W$_3$LuLaO$_{12}$ (Cc) | DFT (LDA) (remark: doubtful: it includes the strain energy of another functional's geometry) | mixing enthalpy with respect to C2/c La$_2$W$_3$O$_{12}$ and C2/c Lu$_2$W$_3$O$_{12}$: 10.23 meV/atom